Simulation summary

The reaction O-H* + Y(MeCp)3 → O-Y(MeCp)2* + MeCpH (Y(MeCp)3 = tris(methylcyclopentadienyl)yttrium) at a full inhibitor layer of (dimethylamino)trimethylsilane (bound by SiMe3(NMe2) + H* → SiC3H9* + C2H7N; 2.5 per nm²), less one molecule per cell, on amorphous HfO2 with 6.7 OH per 100 Å² of surface (1.19 nm² cell) was studied in r2SCAN+rVV10 (remark: one patch of a glass that a learned potential made), where its Bader charge of the reacting H atom at the transition state equals 0.42 e, its Bader charge of the reacting Y atom at the transition state equals 2.00 e and its Bader charge of the reacting C atom at the transition state equals -0.18 e.